First-principles data

the aqueous oxidation of the Ge-H bond of GeH2(GeH3)-H (a cluster model of germanium) by H2O2 with HF, 3 further explicit waters, etchant at 1 mol/L, its parts already together, one-step oxidation
functional: ωB97M-V/SMD//B3LYP-D4
remark: this method missed its lab check; probably too high, as this functional overestimates saddles with a long O-O bond
Gibbs energy of the transition state relative to the separated reactants (Ge-O forms, H-O forms, Ge-H breaks, O-O breaks and H transfer, 25 °C): 152.0 kJ/mol